Simulation summary

- amorphous phase of InGaZnO₄ (270 K/ps quench), O atom (bonded to 1 In, 1 Ga and 1 Zn at 1.78 to 2.16 Å), defect-free, quenched sample 2: HSE06 on r²SCAN geometries (remark: such values missed their lab check; a learned potential made the glass) quadrupole coupling C_Q of ¹⁷O 4.76 MHz
- amorphous SiO₂ with 4.1×10¹⁴ OH/cm², Mo(CO)6 adsorbed on a full inhibitor layer of (dimethylamino)trimethylsilane (bound by SiMe3(NMe2) + H* → SiC3H9* + C2H7N; 2.8 per nm²), 1.45 nm² cell, gas at 10 Pa: transition-state theory on r²SCAN+rVV10 (remark: not checked against measurements; one patch of a glass that a learned potential made; the slab has a lower form; with estimated vibrations) log10 of the equilibrium fractional coverage by the intact molecule, ignoring reactions (250 °C) -8.1
- amine-functionalized monoclinic HfO₂(001) bearing 3.8 bridging NH₂ and 3.8 bridging OH groups per square nanometer, O atom (bonded to C, and to 2 Hf of the surface) of intact adsorbed acetic acid, coverage 0.95 per nm²: r²SCAN+rVV10 (remark: the surface is metastable, as it has a lower form; at best metastable, as a reacted form is lower; a bond of the surface opens) bond length O-C 1.38 Å, shortest bond length O-Hf (to the surface) 2.13 Å, longest bond length O-Hf (to the surface) 2.14 Å, height above the adsorbate-free surface's top heavy atom -0.2 Å
- the gas-phase ion-pair formation e⁻ + BMeF2 → BMeF⁺ + F⁻ + e⁻: r²SCAN-D4//ωB97X-D3(BJ) (remark: not checked against measurements) thermochemical threshold energy at 0 K 10.98 eV
- clean (111) surface of copper, reaction [C4H9S]* + Ta(NMe2)5 → NMe2* + [C4H9S]Ta(NMe2)4 (Ta(NMe2)5 = pentakis(dimethylamido)tantalum) at a full inhibitor layer of butanethiol (bound by BuSH → C4H9S* + ½ H2; 6.1 per nm²), 1.48 nm² cell: optB88-vdW//r²SCAN+rVV10 (remark: not checked against measurements; a surface atom is drawn up, over an unknown barrier; an inhibitor lifts off the surface, over an unknown barrier; includes a rearrangement of the surface; the top may be a constrained point on the way into the layer) transition-state energy (relative to the separated reactants) 1.98 eV
- beta-carborundum, V_Si-O_C pair, 3C polytype, charge +1, spin 3/2, about C3v symmetry, nucleus: O with 3 Si at 1.84 to 1.85 Å, part of the defect, 3.5 Å from the atom with the most spin: PBEsol on HSE06 geometries (remark: a state with opposed spins is lower; not HSE06's ground state) isotropic ¹⁷O hyperfine coupling a -1.34 MHz, axial ¹⁷O hyperfine coupling b (A∥ = a + 2b) -0.92 MHz, quadrupole coupling eQVzz/h of ¹⁷O 6.16 MHz, net spin on the atom (in its Voronoi cell) 0.028 electrons
- c-[C(CC)CCC(CH)CHCH]* + O* → c-[C(C)CCC(CC)CHCH]* + OH* on Ru(101̄5): rev-vdW-DF2 C-H distance in the transition state (breaking bond) 1.43 Å, H-O distance in the transition state (forming bond) 1.22 Å, magnitude of the transition state's imaginary frequency (rigid slab) 1551 cm-1, net Bader charge on the adsorbate in the transition state -2.33 e, zero-point correction to the forward barrier -0.15 eV
- H-terminated Si(100)-(2×1) (one H per dimer atom), O atom (in C8H11O2Si; bonded to C and Si; one of 2 alike) of the adsorbed product of the step Si-H* + SiPh(OMe)3 → Si-SiPh(OMe)2* + MeOH, coverage 0.85 per nm²: r²SCAN ΔSCF on r²SCAN+rVV10 geometries (remark: not checked against measurements; the product may have lower forms) core-level O 1s binding-energy shift (relative to O bonded to C and Si in gaseous SiPh(OMe)3) -1.05 eV, initial-state part of the O 1s shift (relative to O bonded to C and Si in gaseous SiPh(OMe)3) 0.56 eV, final-state (screening) part of the O 1s shift (relative to O bonded to C and Si in gaseous SiPh(OMe)3) -1.61 eV
- polar Pca2₁ ZrO₂ containing Sc on 6.25% of cation sites together with compensating O-site vacancies on 1.56% of O sites, (111) film at -1% biaxial strain, one quasi-random Zr30Sc2O63 cell, uniform polarization reversal through the tetragonal structure: r²SCAN+rVV10 volume per cation site (at the transition state) 33.57 Å³, computed band gap (at the transition state) 4.19 eV
- reaction Mo(PhEt)2* → Mo(cyclo[C(CHCH3)CHCHCHCHCH])(PhEt)* + H* on Mo(110), PhEt: ethylbenzene: rev-vdW-DF2 (remark: this method puts whole depositions too far uphill) reaction energy (each species adsorbed separately) -3.53 eV
- reaction Ti(CH₃)Cl₃* + H* → Ti(CH₃)Cl₂* + HCl* on Si-terminated C54-TiSi₂(111): rev-vdW-DF2 (remark: this method missed its lab check) activation barrier from the separately adsorbed reactants 1.54 eV
- Σ5 (210) symmetric tilt grain boundary about the [001] axis in L12 Al₃Sc, with Si substituting for Sc, 2.68 solute atoms per nm²: PBEsol + Landauer transport (remark: the same calculation in r2SCAN missed its lab check on pure metals' clean boundaries; may not be converged) specific resistance added to the clean boundary's 0.43 fΩ m², specific resistance 1.91 fΩ m², mean electron reflection probability 52.4 %, Landauer conductance per area 0.2752 ×10¹⁵ S/m²
- aqueous cleavage of the Si-F bond of Si(OH)3-F by HO2⁻ (keeping its O-O bond), 3 further explicit waters, etchant at 1 mol/L, associative path: ωB97M-V/C-PCM//B3LYP-D4 (remark: this method missed its lab check) Gibbs energy barrier at 25 °C (largest rise from the reactants or any minimum reached first) 28.9 kJ/mol, log10 of the Eyring rate per bond in s⁻¹ (25 °C, 1 mol/L of etchant) 7.7
- Al₇BN₈ (space group Cm, #8), Sn_Al, an ordered alloy, on the 4b site with 4 N neighbours at a mean 1.90 Å, with the pure elements as reservoirs: hybrid DFT (HSE06) (remark: not checked against measurements) formation energy with Fermi level in mid gap 4.09 eV, most stable charge with Fermi level in mid gap 1 e, formation energy with Fermi level at valence band top (charge +1) 1.56 eV, formation energy with Fermi level at valence band top (charge 0) 5.38 eV, formation energy with Fermi level at valence band top (charge -1) 9.25 eV
- gaseous CF3CF=CHF⁻, doublet, anion of: (Z)-1,2,3,3,3-pentafluoropropene: ωB97X-D3(BJ) (remark: the ion is twisted about the double bond; the ion is at best metastable) zero-point energy 1.033 eV
- polar orthorhombic (Pca21) HfO₂ with Ti on 6.25% of the cation sites, (001) film at 0% biaxial strain, one quasi-random Hf30Ti2O64 cell, single domain, axis 1 the long one and 3 along the polarization as counted from fluorite: DFT (LDA) (remark: not checked against measurements) piezoelectric constant e33 -1.52 C/m², piezoelectric constant e31 -1.58 C/m², piezoelectric constant e32 -1.52 C/m², piezoelectric constant e15 -0.26 C/m², piezoelectric constant e24 0.76 C/m²
- aqueous conversion of [Sc(C5H7O2)(H2O)5]²⁺ (capped trigonal prismatic, singlet, ligand bound by 2 carbonyl O) to [Sc(C5H7O2)(H2O)4]²⁺ (octahedral, singlet, ligand bound by 2 carbonyl O), balanced by liquid water; ligand, in any protonation state: acetylacetonate: LC-ωPBE-D3(BJ)/SMD//B3LYP-D4 with no outer waters (remark: not checked against measurements) standard Gibbs energy change at 25 °C -9.6 kJ/mol
- β-Si₃N₄(101̄0) (NH₂: 4.5 nm⁻², NH: 4.5 nm⁻²), band of the rock of NH2 bonded to Si (6 modes per cell), 1.3 nm² cell: rev-vdW-DF2 (remark: such values missed their lab check in r2SCAN+rVV10) harmonic wavenumber (intensity-weighted mean) 930 cm-1
- HfVP (space group Pnma, #62), r2SCAN structure, axes b < a < c: hybrid DFT (HSE06) mean Fermi velocity 4.59 ×10⁵ m/s
- gas-phase dissociative electron attachment e⁻ + SnCl3(StBu) → SnCl3 + StBu⁻: B2GP-PLYP-D3(BJ)//ωB97X-D3(BJ) (remark: not checked against measurements) thermochemical threshold energy at 0 K 0.91 eV
- a-Al₂O₃ with OH coverage of 7.2 nm⁻², C atom (in C2H5; bonded to 2 H and C, and to Al of the surface) of reacted ZnEt2 (split into C2H5Zn (on O) and C2H5 (on Al)), coverage 0.45 per nm²: r²SCAN on r²SCAN+rVV10 geometries (remark: one small patch, and a learned potential made the glass; the surface is metastable, as it has a lower form; other products may be lower) Bader charge of C (ground state) -0.59 e, Bader charge of C (with the core hole, counting its charge) -1.28 e, adsorbate's gain of Bader electrons with the core hole (which overstates the charge transfer) 0.17
- CHCH₂CH₂C* → CCH₂CH₂C* + H* on Ir(211): harmonic transition-state theory on RPBE//rev-vdW-DF2 log10 of the forward rate constant in s⁻¹ (200 °C) 10.0, log10 of the forward rate constant in s⁻¹ (300 °C) 10.6, log10 of the forward rate constant in s⁻¹ (400 °C) 11.0, log10 of the backward rate constant in s⁻¹ (300 °C, per site at unit coverages) 6.0
- the second transition state in the aqueous cleavage of the Si-N bond of Si(NH2)F2-NHSiH3 (a cluster model of silicon nitride) by water (helped by H3PO4), 3 further explicit waters, etchant at 1 mol/L, associative path; at this point: Si-O forms: B3LYP-D4/C-PCM Si-N distance (bond to the leaving group) 1.736 Å, magnitude of the imaginary frequency 87 cm-1, Si-O distance (forming bond) 2.858 Å, angle between the forming bond and the bond to the leaving group 174 degrees
- gaseous SiH2BrI⁻, doublet, anion of: bromoiodosilane: ωB97X-D3(BJ) H-Si-I angle 95 degrees
- free-standing ZrO₂ slab (parent phase: polar orthorhombic Pca21, orientation: (100), cation layers: 6), polar axis c, with 1 × (O replaced by NH) on each face per 26 Å² cell: r²SCAN+rVV10 (remark: not checked against measurements) effective coordination number in cation layer 1 (counted from the surface, mean of both faces) 4.7, effective coordination number in cation layer 2 (counted from the surface, mean of both faces) 6.15, effective coordination number in cation layer 3 (counted from the surface, mean of both faces) 6.4
- an O vacancy in amorphous In-Ga-Zn oxide (In:Ga:Zn = 1:4:1), 174-atom sample no. 2, Fermi level at the conduction band minimum, against ½O2: HSE06 (relaxed in HSE06) (remark: a learned potential made the glass; not checked against measurements) lowest formation energy plus long-range migration barrier (charge +2) 4.24 eV
- amorphous mixed oxide of indium, gallium and zinc in the atomic proportions 2:1:1, Ga atom (bonded to 4 O; 3.00 Å from the defect) at an O vacancy holding one H (charge -1; as H on metal; the missing O was bonded to 3 In and 1 Ga; nearest metals In at 1.8 Å, In at 2.4 Å, Ga at 2.6 Å, In at 3.5 Å and In at 3.6 Å): DFT (r2SCAN) (remark: not checked against measurements; a learned potential made the glass; it may ionize in a larger cell; metals trap two of the electrons, and in HSE06 such forms are almost never as stable as charge +1; includes a lasting rearrangement of the glass; without the cell's charged background, about 0.2 eV higher per unit of positive charge; with the core hole its sign may differ) initial-state Ga 1s binding-energy shift (relative to its element's mean in the defect-free film) 0.34 eV, initial-state Ga 1s binding-energy shift (relative to the same atom without the defect) 0.10 eV
- bare RuAl (110) substrate, surface Ru atom (bonded to 6 Al and 4 Ru, and to Ti of the adsorbate; 0.1 Å below the adsorbate-free surface's top heavy atom) beside intact adsorbed TiF4, coverage 1.00 per nm²: r²SCAN ΔSCF on r²SCAN+rVV10 geometries (remark: its lab check passed, but had no case like this; its calibration, in a metal, may not carry over) core-level Ru 3d5/2 binding energy (from the Fermi level, calibrated to one measured line) 278.83 eV
- polar o-HfO₂ with 6.25% of the cations replaced by Y, placed by filling adjacent cation planes normal to its b axis in turn, and 1.56% of the O sites vacant for compensation, stress-free, Hf30Y2O63 cell: r²SCAN+rVV10 effective coordination number of Y 6.4, mean bond length of Y 2.257 Å, effective coordination number of Hf 6.7, mean bond length of Hf 2.129 Å, effective coordination number of O 3.4, mean bond length of O 2.132 Å